{"formula": "tetragonal CrMn2CGe (100) surface", "sg": "#140", "case": "film 10.4 angstroms in thickness", "xc": "r2SCAN", "magnetization M [Bohr magnetons per atom]": 1.3}
{"formula": "cubic intermetallic HoIn3 (111) surface", "sg": "#221", "case": "film 5.3 angstroms in thickness", "xc": "r2SCAN", "magnetization M [Bohr magnetons per atom]": 0.9}
{"formula": "tetragonal intermetallic FeAuZn (001) surface", "sg": "#129", "case": "film 9.5 angstroms in thickness", "xc": "PBEsol", "magnetization M [Bohr magnetons per atom]": 0.7}
{"formula": "Mn4ZnGaC2", "sg": "P-6m2", "xc": "HSE06", "magnetization M [Bohr magnetons per atom]": 1.3}
{"formula": "tetragonal intermetallic MnAuZn2", "sg": "#119", "xc": "HSE06", "magnetization M [Bohr magnetons per atom]": 1.1}
{"formula": "tetragonal intermetallic MnFeAl4", "sg": "#123", "xc": "WC", "magnetization M [Bohr magnetons per atom]": 0.2}
{"formula": "trigonal cesium strontium manganese bromide Cs2SrMnBr6 (10-10) surface", "sg": "#164", "case": "film 6.7 angstroms in thickness", "xc": "SOGGA", "magnetization M [Bohr magnetons per atom]": 0.5}
{"formula": "tetragonal uranium iridium silicide UIr2Si2", "sg": "#129", "xc": "PBEsol+SOC", "remark": "not the ground state; doubtful", "magnetization M [Bohr magnetons per atom]": 0.2}
{"formula": "monoclinic manganese iridium rhodium selenide Mn3IrRhSe8", "sg": "#8", "xc": "PBEsol", "remark": "not the ground state", "magnetization M [Bohr magnetons per atom]": 0.8}
{"formula": "L12 Pd3V", "xc": "r2SCAN", "magnetization M [Bohr magnetons per atom]": 0.4}
{"formula": "manganese gallium silicide Mn2Ga2Si", "case": "(0001) film, ~10 Å thick, indexed on the ordered crystal's axes", "xc": "WC", "magnetization M [Bohr magnetons per atom]": 0.8}
{"formula": "monoclinic intermetallic Pt2Ni3", "sg": "#6", "xc": "MS1", "magnetization M [Bohr magnetons per atom]": 0.7}
{"formula": "tetragonal potassium manganese telluride KMnTe2 (100) surface", "sg": "#119", "case": "film 4.3 angstroms in thickness", "xc": "vdW-DF-C09", "magnetization M [Bohr magnetons per atom]": 1.0}
{"formula": "alpha-Cr (311) surface", "case": "film 4.7 angstroms in thickness", "xc": "MS1", "remark": "doubtful", "magnetization M [Bohr magnetons per atom]": 0.4}
{"formula": "β-U2N3 (0001) surface", "case": "film 17.0 angstroms in thickness", "xc": "PBEsol+SOC", "magnetization M [Bohr magnetons per atom]": 0.5}
{"formula": "Ru2Co5", "case": "(0001) film, about 14 Å thick ({111} on the underlying cubic axes), with Fe for the outermost Ru", "xc": "PBEsol", "magnetization M [Bohr magnetons per atom]": 1.9}
{"formula": "trigonal PbMnTeO6 (11-20) surface", "sg": "#149", "case": "film 10.2 angstroms in thickness", "xc": "HISS", "remark": "not the ground state", "magnetization M [Bohr magnetons per atom]": 0.3}
{"formula": "orthorhombic intermetallic IrNi5", "sg": "#38", "xc": "optB88-vdW", "magnetization M [Bohr magnetons per atom]": 0.6}
{"formula": "trigonal intermetallic CoAg3Cu2 (11-20) surface", "sg": "#156", "case": "film 6.8 angstroms in thickness", "xc": "HSE06", "magnetization M [Bohr magnetons per atom]": 0.3}
{"formula": "tetragonal intermetallic Pd3Ni", "sg": "#139", "xc": "PBEsol", "magnetization M [Bohr magnetons per atom]": 0.4}
{"formula": "intermetallic Nb3W4Mo4", "case": "(100) film, roughly 14 angstroms thick, using the ordered phase's crystallographic axes, outermost tungsten atoms replaced by cobalt", "xc": "HSE06", "remark": "doubtful", "magnetization M [Bohr magnetons per atom]": 0.3}
{"formula": "tetragonal intermetallic NbVFe2 (110) surface", "sg": "#123", "case": "film 7.9 angstroms in thickness", "xc": "r2SCAN", "remark": "doubtful", "magnetization M [Bohr magnetons per atom]": 0.5}
{"formula": "tetragonal intermetallic TaFe2Pt (100) surface", "sg": "#119", "case": "film 5.6 angstroms in thickness", "xc": "HSEsol", "magnetization M [Bohr magnetons per atom]": 1.3}
{"formula": "monoclinic vanadium iridium telluride V2IrTe6 (100) surface", "sg": "#12", "case": "film 9.6 angstroms in thickness", "xc": "HSEsol", "magnetization M [Bohr magnetons per atom]": 0.6}
{"formula": "rhombohedral TiHfFeLiO6", "sg": "#146", "xc": "TASK", "magnetization M [Bohr magnetons per atom]": 0.5}
{"formula": "trigonal intermetallic NiCo2Pd", "sg": "#156", "xc": "PBEsol", "magnetization M [Bohr magnetons per atom]": 1.1}
{"formula": "tetragonal intermetallic Fe7Ir (100) surface", "sg": "#139", "case": "film 10.1 angstroms in thickness", "xc": "PBEsol", "magnetization M [Bohr magnetons per atom]": 2.3}
{"formula": "hexagonal AlCr4GeC2 (11-20) surface", "sg": "#187", "case": "film 7.1 angstroms in thickness", "xc": "PBEsol", "magnetization M [Bohr magnetons per atom]": 0.5}
{"formula": "tetragonal intermetallic Fe2Al", "sg": "#141", "xc": "HISS", "magnetization M [Bohr magnetons per atom]": 1.8}
{"formula": "rhombohedral rhodium manganese telluride RhMn3Te8", "sg": "#166", "case": "sheet, 1-layer slab", "xc": "r2SCAN+rVV10", "magnetization M [Bohr magnetons per atom]": 0.7}
{"formula": "tetragonal erbium manganese germanide ErMn2Ge2 (100) surface", "sg": "#139", "case": "film 5.8 angstroms in thickness", "xc": "r2SCAN", "remark": "doubtful: the cell isn't fully relaxed", "magnetization M [Bohr magnetons per atom]": 2.2}
{"formula": "trigonal MnTiSrBaSe6", "sg": "#156", "xc": "TM", "magnetization M [Bohr magnetons per atom]": 0.3}